{"compound": "Pb5Se4Te", "space_group": "R-3m, rhombohedral", "method": "GGA-PBEsol", "unit-cell edge length a [Å]": 4.363, "cell parameter along the c axis [Å]": 53.41, "ρ [g/cc]": 8.370, "nearest-neighbor distance averaged over all atoms [Å]": 3.069, "min. internuclear distance [Å]": 3.052}